Computed values

Compound  System  Method  Remark  Result
amorphous InGaZnO4 of low density (4.75 g/cm³)  O atom (bonded to 1 In, 1 Ga and 2 Zn at 1.90 to 2.23 Å), defect-free, quenched sample 2  r2SCAN with semicore states  such values missed their lab check; a learned potential made the glass  NQCC C_Q for ¹⁷O 1.98 MHz
amorphous In-Ga-Zn oxide (In:Ga:Zn = 2:1:2)  O atom (bonded to 1 In, 1 Ga and 1 Zn at 1.88 to 2.09 Å), defect-free, quenched sample 2  r2SCAN with semicore states  such values missed their lab check; a learned potential made the glass  NQCC C_Q for ¹⁷O 4.69 MHz
amorphous In-Ga-Zn oxide (In:Ga:Zn = 4:2:3)  O atom (bonded to 2 In and 1 Ga; 3.88 Å from the defect) at an O vacancy holding one H (charge -1; as H on metal; the missing O was bonded to 1 In, 1 Ga and 1 Zn; nearest metals Ga at 1.4 Å, In at 1.8 Å, Zn at 2.2 Å, In at 3.2 Å and Zn at 3.3 Å)  LAK on r2SCAN geometries  such values missed their lab check; a learned potential made the glass; it may ionize in a larger cell; metals trap two of the electrons, and in HSE06 such forms are almost never as stable as charge +1; the sign means little, as η is near 1  NQCC C_Q for ¹⁷O -3.64 MHz
amorphous In-Ga-O with In:Ga = 1:1  O atom (of a hydroxyl; neighbours In at 2.18 Å (which has 6 O), In at 2.19 Å (6 O); H at 0.981 Å; 0.98 Å from the defect) at interstitial H (charge +1; as a hydroxyl; nearest metals In at 2.7 Å, In at 2.7 Å, In at 2.7 Å, Ga at 3.0 Å and In at 3.3 Å)  HSE06 on r2SCAN geometries  such values missed their lab check; a learned potential made the glass  NQCC C_Q for ¹⁷O -5.04 MHz; quadrupolar asymmetry parameter η_Q 0.70
amorphous phase of In-Ga-Zn-O with 2:1:1 cation stoichiometry  O atom (bonded to 2 In and 2 Zn at 1.92 to 2.17 Å), quenched, defect-free, sample ID 1  LAK on r2SCAN geometries  such values missed their lab check; a learned potential made the glass; the sign means little, as η is near 1  NQCC C_Q for ¹⁷O 1.48 MHz
amorphous In-Ga-Zn oxide (In:Ga:Zn = 1:3:2)  O atom (neighbours Ga at 1.91 Å (which has 4 O), In at 2.14 Å (5 O), In at 2.14 Å (5 O), Zn at 2.43 Å (4 O); 2.69 Å from the defect) at an O vacancy holding one H (charge -1; as H on metal; the missing O was bonded to 1 In and 2 Ga; nearest metals Ga at 1.5 Å, Ga at 1.7 Å, In at 2.7 Å, Zn at 3.1 Å and In at 3.5 Å)  LAK on r2SCAN geometries  such values missed their lab check; a learned potential made the glass; metals trap two of the electrons, and in HSE06 such forms are almost never as stable as charge +1  NQCC C_Q for ¹⁷O 2.07 MHz; quadrupolar asymmetry parameter η_Q 0.17
amorphous Ga2O3  O atom (bonded to 3 Ga at 1.83 to 2.02 Å), quenched, defect-free, sample ID 1  LAK on r2SCAN geometries  such values missed their lab check; a learned potential made the glass  NQCC C_Q for ¹⁷O 4.61 MHz
amorphous phase of In-Ga-Zn-O with 1:1:2 cation stoichiometry  O atom (bonded to 1 In, 1 Ga and 1 Zn; 2.66 Å from the defect) at an O vacancy holding one H (charge -1; as H on metal; the missing O was bonded to 2 In and 2 Zn; nearest metals In at 1.7 Å, Zn at 1.9 Å, Zn at 2.0 Å, Zn at 2.6 Å and Zn at 3.3 Å)  HSE06 on r2SCAN geometries  such values missed their lab check; a learned potential made the glass; it may ionize in a larger cell; metals trap two of the electrons, and in HSE06 such forms are almost never as stable as charge +1; includes a lasting rearrangement of the glass  NQCC C_Q for ¹⁷O 5.00 MHz
amorphous In-Ga-Zn oxide (In:Ga:Zn = 4:1:1)  O atom (bonded to 3 In and 1 Ga at 1.93 to 2.20 Å), defect-free, quenched sample 3  r2SCAN with semicore states  such values missed their lab check; a learned potential made the glass  NQCC C_Q for ¹⁷O 3.10 MHz
amorphous phase of In-Ga-Zn-O with 3:2:1 cation stoichiometry  O atom (bonded to 3 Ga; 2.71 Å from the defect) at an O vacancy (charge 0; the missing O was bonded to 2 In and 2 Ga; nearest metals In at 2.1 Å, In at 2.1 Å, Ga at 2.1 Å, Ga at 2.4 Å and In at 3.5 Å)  DFT (r2SCAN)  such values missed their lab check; a learned potential made the glass  NQCC C_Q for ¹⁷O 5.05 MHz; quadrupolar asymmetry parameter η_Q 0.16
amorphous In-Ga-Zn oxide (In:Ga:Zn = 1:2:1)  O atom (bonded to 2 In and 2 Zn at 1.97 to 2.21 Å), defect-free, quenched sample 4  DFT (r2SCAN)  such values missed their lab check; a learned potential made the glass  NQCC C_Q for ¹⁷O 2.88 MHz; quadrupolar asymmetry parameter η_Q 0.36
amorphous In-Zn-O with In:Zn = 1:1  O atom (bonded to 1 In and 3 Zn at 1.92 to 2.21 Å), quenched, defect-free, sample ID 4  LAK on r2SCAN geometries  such values missed their lab check; a learned potential made the glass  NQCC C_Q for ¹⁷O 2.62 MHz